Calculated properties

Within r2SCAN molecular dynamics, the recoil ejection of In from the surface of (110) face of In0.5Ga0.5As with no adsorbed species (kick 25° from the outward normal at a random open azimuth to the In atom with 3 In-As bonds to the surface, 0.71 Å below the highest atom, 1.46 nm² cell at 0 K, single trajectory after a 6.46 eV recoil) is found to have a force pulling the In atom back toward the surface at 160.41 fs of 0.75 eV/Å, a force pulling the In atom back toward the surface at 194.37 fs of 0.70 eV/Å, a force pulling the In atom back toward the surface at 231.06 fs of 0.37 eV/Å and a force pulling the In atom back toward the surface at 269.48 fs of 0.12 eV/Å.